| Compound | Symmetry | Theory | Result |
|---|---|---|---|
| hexagonal WMoTe4 | P-6m2 | rev-vdW-DF2 | net magnetization 0.0 μB per atom |
| AuIn2 | Fm-3m | r²SCAN | minimum eigenvalue of the electron-phonon resistivity tensor ρ_e-ph at 300 K 7.82 μΩ·cm; electrical resistivity anisotropy ratio (max/min) 1.00; electrical resistivity due to phonon scattering at 77 K, calculated with Ziman's formula and the r2SCAN functional 1.68 μΩ·cm; temperature coefficient of resistivity (TCR) due to electron-phonon scattering at 300 K, calculated with r2SCAN 0.343 % per K; Drude relaxation time at 300 K (r2SCAN) 11.0 fs; intraband plasma energy at the r2SCAN level 7.55 eV |
| monoclinic NaAsTe2 | P21 | G0W0@r²SCAN | G0W0-corrected r2SCAN minimum direct band gap 1.73 eV; lowest direct bandgap relative to the fundamental bandgap (one-shot GW from r2SCAN) 0.21 eV |
| SrPd | Pm-3m | GGA-PBE | net magnetization 0.0 μB per atom |